First-principles data

Crystal & Case & Functional & Remark & Energy change of reaction from isolated reactants to adsorbed products [eV] \\
\hline
amorphous HfO2 with 6.7×10¹⁴ OH/cm² & reaction HfCl4 → HfCl3* + Cl* at a full inhibitor layer of HCOOH (bound by HCOOH + OH* → CHO2* + H2O; 6.7 per nm²), 1.19 nm² cell & r2SCAN+rVV10 & not checked against measurements; one patch of a glass that a learned potential made; other bonds change too & 0.00 \\